[DFT (r2SCAN)] diindium selenide in I4/mmm (remark: doubtful: it relaxed to a cell whose proportions differ from the given one's by over 8%): average DOS within approximately ±0.2 eV of the Fermi level = 0.276 states/eV per atom, mean carrier speed at the Fermi energy = 5.143 10⁵ m/s
[DFT-PBE] RhPtAl₂ in P4/mmm: average DOS within approximately ±0.2 eV of the Fermi level = 0.412 states/eV per atom, mean carrier speed at the Fermi energy = 6.019 10⁵ m/s, elastic stiffness constant C11 = 200.1 GPa, elastic stiffness constant C12 = 214.4 GPa, elastic stiffness constant C13 = 145.7 GPa, elastic stiffness constant C33 = 304.5 GPa